According to r²SCAN+rVV10, antipolar orthorhombic (Pbca) Hf0.5Zr0.5O2 with Sr on 3.12% of the cation sites and compensating vacancies on 1.56% of the O sites (clamped to the polar phase's (111) plane at +2% biaxial strain, in its own lowest orientation, one quasi-random Zr16Hf15SrO63 cell) has a volume per cation of 34.50 Å³ and an in-plane film stress, averaged over the two in-plane directions (tensile > 0) of 7.6 GPa.
According to r2SCAN, an O atom (bonded to 3 Ga; 2.03 Å from the defect) at interstitial H (charge -1; as a hydroxyl; nearest metals In at 2.6 Å, In at 2.6 Å, Ga at 2.7 Å, In at 2.7 Å and Ga at 3.0 Å) in a-InGaZnO (In:Ga:Zn = 3:2:1) (remark: such values missed their lab check; a learned potential made the glass; it may ionize in a larger cell; metals trap two of the electrons, and in HSE06 such forms are almost never as stable as charge +1) has a ¹⁷O C_Q of 4.90 MHz and an asymmetry parameter η of the electric field gradient tensor of 0.14.
At the LAK on r²SCAN geometries level, an O atom (bonded to 2 In, 1 Ga and 1 Zn; 3.51 Å from the defect) at interstitial H (charge -1; as a hydroxyl; nearest metals Zn at 2.5 Å, In at 2.8 Å, In at 3.0 Å, In at 3.1 Å and Zn at 3.2 Å) in a-InGaZnO (In:Ga:Zn = 2:1:2) (remark: such values missed their lab check; a learned potential made the glass; metals trap two of the electrons, and in HSE06 such forms are almost never as stable as charge +1) shows a ¹⁷O C_Q of -1.72 MHz.
According to r2SCAN, an O atom (bonded to 4 In at 2.09 to 2.29 Å) in In-Ga-O in the amorphous phase (In:Ga at. ratio 3:1) (pristine structure from quench run 5) (remark: such values missed their lab check; a learned potential made the glass) has a ¹⁷O C_Q of -1.48 MHz and an asymmetry parameter η of the electric field gradient tensor of 0.42.
According to HSE06 on r²SCAN+rVV10 geometries, rock salt GaN with Li on 12.5% of the cation sites and Zr on 25% of the cation sites (stress-free, one quasi-random Ga30Zr12Li6N48 cell) (remark: this method missed its lab check) has a calculated bandgap (counting any defect levels) of 2.49 eV.
At the HSE06 (partly with r²SCAN force constants) + T-matrix and Boltzmann transport level, S on C's site in 3C-SiC (space group F-43m) (charge +1, 1 unpaired electron, no free-carrier scattering, 1e20 defects/cm³) (remark: the same calculation in r2SCAN missed its lab check on dopants that give free carriers; the defect's scattering is probably a little low; leaves out scattering by the defect's spin or reorientation; may not be converged in the phonon mesh) shows a κ_L (300 K, defect IFC perturbation only) of 362 W/mK.
According to transition-state theory with Eckart tunneling on ωB97M-V//ωB97X-D3(BJ), the gas-phase protolysis Ta(CH3)3Cl2 + CH3CH2OH → Ta(CH3CH2O)(CH3)3Cl + HCl (remark: this method missed its lab check on rates) has a log₁₀[k_∞(100 °C)/(cm³ molec⁻¹ s⁻¹)] of -17.5, a log₁₀[k_∞(200 °C)/(cm³ molec⁻¹ s⁻¹)] of -17.0, a log₁₀[k_∞(300 °C)/(cm³ molec⁻¹ s⁻¹)] of -16.6 and a log₁₀[k_∞(400 °C)/(cm³ molec⁻¹ s⁻¹)] of -16.3.
According to HSE06 (partly with r²SCAN force constants) + T-matrix and Boltzmann transport, a Ni_{i} center in sapphire (Al2O3) (isotropic average, with 1e20 neutral defects per cm³) (remark: the same calculation in r2SCAN missed its lab check) has a suppression of the phonon thermal conductivity at 300 K of 35 % and an additional thermal resistivity at 300 K of 14 m K/kW.
According to HSE06 on r²SCAN geometries, an O atom (bonded to 3 Ga at 1.83 to 2.16 Å) in amorphous form of Ga2O3 (pristine structure from quench run 5) (remark: such values missed their lab check; a learned potential made the glass) has a ¹⁷O C_Q of 6.27 MHz.
At the rev-vdW-DF2 level, the reaction HCOOH* → HCO* + OH* on Ir(111) precovered with 1.9 (EtCp) per nm² (cell cross-section 1.61 nm^2) (remark: this method missed its lab check on clean surfaces' barriers) shows a reaction barrier measured from the adsorbed reactant of 0.31 eV and a reverse E_a relative to isolated adsorbed products of 0.26 eV.
According to HISS, P on Si's site next to a vacancy of Ge in zinc-blende SiGe (space group F-43m) (an ordered alloy, net spin 0 μB at charge -1 and 1 μB at charge -2) (remark: the same atoms are lower as another defect; a lower electronic state was found; such values missed their lab check) has a vertical photoionization energy for electron emission from charge state -2 of 0.36 eV and a classical (Franck-Condon) emission energy for radiative hole capture at charge -2 of 0.99 eV.
According to r²SCAN+rVV10, Rh_4 cluster on the clean m-WO3(001) surface (most stable cluster geometry obtained, surface reaction not included) (remark: this method missed its lab check; an atom lies within the surface) has an energy cost of splitting off one atom as an isolated adatom of 0.79 eV.
According to PBEsol, the band of the antisymmetric N-H stretch of hydrogen-bonded NH2 bonded to Ru and Si (one mode per cell) at the reacting site after the step Ru(chd)(CO)3 → Ru(chd)(CO)2* + CO (chd = 1,3-cyclohexadiene) on β-Si3N4(0001) with 6.0 NH2/nm² and 6.0 NH/nm² (supercell cross-section 1.5 nm²) (remark: such values missed their lab check in r2SCAN+rVV10; the product may have lower forms) has a harm. freq. of 3364 cm⁻¹.
At the r²SCAN+rVV10 level, a V_S–F complex near the a-HfO2/1L-WS2 interface (interface 1, 1.5 Å deep in the monolayer WS2) (remark: one site in one model; includes a wider rearrangement of the stack; its depth differs with its charge; not checked against measurements) shows a binding energy (positive if bound) relative to interstitial F 0.9 Å into the amorphous HfO2 (Fermi level at the CBM of monolayer WS2) of -1.13 eV.
At the r²SCAN ΔSCF on r²SCAN+rVV10 geometries level, a C atom (in C4H11NSi; bonded to 3 H and C; 3.3 Å above the adsorbate-free surface's top heavy atom) of reacted SiH3(NEt2) (split into C4H11NSi (on O and Ru) and 2 × H (on Ru)) on Ru(0001)-(2×2) with 0.25 ML of O in hcp sites (adsorbate coverage of 0.99 per nm²) (remark: its lab check passed, but had no case like this; other products may be lower; the hole is probably overscreened in this small cell) shows an E_B(C 1s) (E_F = 0, calibrated to one experimental line) of 284.96 eV.
At the RPBE//rev-vdW-DF2 level, SiH3CH3(ads) → SiH2CH3(ads) + H(ads) on NbSi2(10-12) (Si termination, Br precoverage 6.5 nm⁻²) (cell cross-section 1.53 nm^2) (remark: the surface itself rearranges) shows a reverse E_a relative to isolated adsorbed products of 0.69 eV and a transition-state level on the energy profile, with the gas-phase reactant as zero of 1.40 eV.